Computed values

r2SCAN gives monoclinic BiLa6SbO6 (Cm, #8) a mean distance from Bi to its 21 nearest neighbours of 3.825 Å and a mean distance from Sb to its 21 nearest neighbours of 3.814 Å.